First-principles data

Task: estimate the r²SCAN result for an O atom (bonded to 2 In and 1 Zn; 3.09 Å from the defect) at interstitial H (charge +1; as a hydroxyl; nearest metals Zn at 2.5 Å, Zn at 2.5 Å, Zn at 2.7 Å, Zn at 2.7 Å and In at 2.8 Å) in a-In-Zn-O (cation ratio In:Zn = 1:2) (remark: such values missed their lab check; a learned potential made the glass).
Answer: ¹⁷O quadrupolar coupling constant C_Q -2.43 MHz and EFG asymmetry parameter η 0.72

Q: What does rev-vdW-DF2//r2SCAN+rVV10 give for the removal of one surface atom as Ti(g) on restructured form of adsorbate-free C54-TiSi$_2$(001) after adsorbing 15.3 Br per nm² (1.57 nm² cell) (remark: not checked against measurements; a lower structure may exist; a rebuilt layer, which a real surface needn't reach; an upper bound; r2SCAN+rVV10's magnetism here may be an artefact)?
A: The removal energy at the easiest site found, with any ligands taken from the surface is 7.24 eV.

Q: What does PBEsol ΔSCF on r2SCAN+rVV10 geometries give for a Hf atom (in Cl3Hf; bonded to 3 Cl, and to 3 O of the surface) of the adsorbed product of the step HfCl4 → HfCl3* + Cl* on bare α-quartz SiO2(0001), closed by siloxane bridges (coverage 0.70 per nm²) (remark: its lab check passed, but had no case like this; its calibration, in a metal, may not carry over; the product may have lower forms; less sure for a transition metal in a compound)?
A: The binding energy E$_b$ of the hafnium 4f7/2 level with respect to the vacuum level of the surface without adsorbates (calibrated to one measured line) is 22.64 eV.

Q: What does r²SCAN give for an ordered substitutional alloy with Ag occupying 1/16 of the W sites in W in Im$\bar{3}$m (neutral W15Ag cell of symmetry Pm-3m, in tension along [100], other stresses relaxed)?
A: The separation of the neighboring tungsten atoms pulled apart most under tensile loading to 20% strain is 3.856 angstrom.